First-principles data

* CH3CH(CH3)OH adsorbed on Ru(0001) precovered with 1.3 cod per nm², 1.59 nm² cell, cod: 1,5-cyclooctadiene: rev-vdW-DF2 nearest-neighbour O_ads–Ru_surf distance 2.34 Å, max. C-C bond length (adsorbate) 1.52 Å, length of the C–O bond in the adsorbed state 1.46 Å